{"compound": "Bi2Ca", "space_group": "Cmcm, orthorhombic", "method": "r2SCAN+rVV10", "formation energy per atom [eV/atom]": -0.64}
{"compound": "LiTiO2", "space_group": "Imma", "method": "r2SCAN", "formation energy per atom [eV/atom]": -2.86}
{"compound": "magnesium polonide (MgPo)", "space_group": "P63mc, hexagonal", "method": "r2SCAN", "formation energy per atom [eV/atom]": -0.78}
{"compound": "ReFeF7", "space_group": "C2/c, monoclinic", "method": "HSE06+D3", "formation energy per atom [eV/atom]": -2.29}